First-principles data

a-Ho₀.₆Al₀.₄O₁.₅/GaN interface | r2SCAN with hybrid band edges (remark: a learned potential made the glass; this method failed a lab check: barrier for electrons; 4f levels left out) | electron injection barrier: 1.819 eV
bcc Cr(111)/hexagonal CdS(0001)A | r2SCAN+rVV10 | smallest cross-interface atomic separation: 2.25 angstrom | interfacial dipole: -0.48 eV
cubic Ir(111)/orthorhombic Sr₂Ge(010) | r2SCAN+rVV10 with HSE06 band edges (remark: this method failed a lab check: a barrier's change between two metals on one substrate) | Schottky barrier height for electrons: -0.06 eV | Schottky barrier height for holes: 0.85 eV
Si(110)/ZrSi₂ interface, with In segregated at the interface | r2SCAN | interface energy per unit area: 1.31 J m⁻²
crystalline AlW gate electrode on a-HfO₂, interfacial oxygen 7 nm⁻² | r2SCAN (remark: a learned potential made the glass) | Φm,vac (separated metal slab): 4.597 eV | rigid work of separation: 2.723 J m⁻²
Ga₀.₁₈₇₅Al₀.₈₁₂₅As/Ga₀.₆₈₇₅In₀.₃₁₂₅P heterostructure on GaAs(001) | HSE06 + spin-orbit coupling | conduction band offset (Ga0.6875In0.3125P relative to Ga0.1875Al0.8125As): 0.042 eV | valence band offset (Ga0.1875Al0.8125As relative to Ga0.6875In0.3125P): -0.049 eV | theoretical band gap Eg of Ga0.1875Al0.8125As: 1.967 eV | theoretical band gap Eg of Ga0.6875In0.3125P: 1.960 eV
trigonal Si₃N₄(10-10)/perovskite YScO₃(001) | r2SCAN+rVV10 | interface separation energy: 4.31 J m⁻² | smallest cross-interface atomic separation: 1.68 angstrom | interfacial dipole: 4.48 eV
Y(0001)/monolayer SnO junction | r2SCAN+rVV10 | unrelaxed W_sep: 1.221 J m⁻² | vertical distance between the monolayer and the surface: 2.783 angstrom | WF of the contact: 3.313 eV | vacuum level change (sheet-covered minus bare surface): 0.447 eV
fcc Ag(111)/rhombohedral KLaTe₂(10-14) | r2SCAN+rVV10 (remark: this method failed a lab check: work of separation) | interface separation energy: 0.82 J m⁻²
amorphous Ga2O3 on monolayer MoSe2 | r2SCAN (remark: a learned potential made the glass; this method failed its lab check) | ρ (insulator): 4.987 g/cm³ | gate dielectric optical permittivity ε_opt: 3.396
a-Ba₀.₆Al₀.₄O₁.₂/GaN interface | dielectric-dependent PBE0 (remark: a learned potential made the glass) | theoretical insulator band gap: 5.360 eV
hexagonal Cr₂AlC(10-10)/zinc-blende AlSb(110) | r2SCAN+rVV10 | smallest cross-interface atomic separation: 2.19 angstrom | interfacial dipole: 0.00 eV
InGaAs₂(110)/CaGe₂ interface | r2SCAN with HSE06 band edges (remark: this method failed a lab check: a barrier's change between two contacts on one III–V crystal; this method failed a lab check: a barrier's change between two nitrides or other such compounds on Si or Ge) | Schottky barrier height for electrons: -0.39 eV | Schottky barrier height for holes: 0.91 eV
AgCd gate electrode on a-Al₂O₃ | r2SCAN (remark: a learned potential made the glass) | Φm,vac (separated metal slab): 3.991 eV | rigid work of separation: 0.658 J m⁻²
I41/amd YSi2(001) on Pnma Pd3B(001) | r2SCAN+rVV10 | interface separation energy: 3.26 J m⁻² | smallest cross-interface atomic separation: 2.17 angstrom | ΔΦ (YSi₂ relative to Pd₃B): -0.46 eV
largely disordered La₃Ru gate electrode on a-HfO₂, interfacial oxygen 4.5 nm⁻² | r2SCAN (remark: a learned potential made the glass; this method failed its lab check) | effective metal work function: 3.242 eV